Within r2SCAN meta-GGA, Mn23C6 (Fm-3m) (under 1.5 GPa) (remark: doubtful) is found to have a density of states within about 0.4 eV of the Fermi level of 0.704 states/eV per atom, a spin polarisation near the Fermi level of 6.14 % and a largest spin moment on one atom of 3.451 μB.